compound	symmetry	system	functional	remark	result
In3Al2Sb5	R3m, No. 160	-	r2SCAN	-	lowest optical phonon at the zone centre (negative if imaginary) 28.10 cm⁻¹; mean lattice thermal conductivity at 300 K 13.04 W/(m K); lattice thermal conductivity across the c axis at 300 K 15.58 W/(m K); mean lattice thermal conductivity at 300 K with a single isotope of each element 13.20 W/(m K)
SrAg2SnSi	I4mm, No. 107	-	r2SCAN	-	elastic constant C33 106.7 GPa; elastic constant C44 35.79 GPa; Poisson's ratio (Hill average) 0.291; longitudinal speed of sound in a polycrystal 4.085 km/s; transverse speed of sound in a polycrystal 2.216 km/s; elastic Debye temperature 259.6 K
AgNi2VS4	P-42m, No. 111	under uniaxial strain of +2.4% in the [110] direction, other dimensions fixed	PBEsol	-	density of states within about 0.2 eV of the Fermi level 0.798 states/eV per atom; spin polarisation near the Fermi level -44.24 %; largest spin moment on one atom 0.490 μB; energy relative to the unstrained cell 2.557 meV/atom; uniaxial stress, positive in tension 1.712 GPa
FeNi2HgN	P4/mmm	-	r2SCAN	-	volume 11.7 Å³ per atom
TaPd	P4/nmm	-	EAM (force field)	doubtful: it relaxed to a cell whose proportions differ from the given one's by over 8%	volume 17.1 Å³ per atom
PtNi3	R-3m, No. 166	-	HSE06	-	volume 12.6 Å³ per atom
La2SeSAt2	Cm	-	LDA	doubtful: it includes the strain energy of another functional's geometry	energy of mixing from LaSAt and LaSeAt in the R-3m structure 11.51 meV/atom
germylpotassium (KGeH3)	P21/m, No. 11	-	PBEsol+D3(BJ)	-	hole mass (harmonic mean over directions) 1.127 m_e
SnGe3C8	P3m1	-	PBEsol	without LO-TO splitting	highest zone-center phonon frequency 1170 cm⁻¹
Ti2W3N5	P-6m2, No. 187	-	HSE06	doubtful: it includes the strain energy of another functional's geometry	formation energy -0.86 eV per atom
AlB4N4P	R3m	-	PBEsol	-	elastic constant C33 682.2 GPa; elastic constant C44 147.4 GPa; Poisson's ratio (Hill average) 0.224; Vickers hardness (empirical estimate) 26.08 GPa; longitudinal speed of sound in a polycrystal 12.09 km/s; transverse speed of sound in a polycrystal 7.213 km/s
CdInGaSiO6	R3, No. 146	-	HSE06	-	volume 10.7 Å³ per atom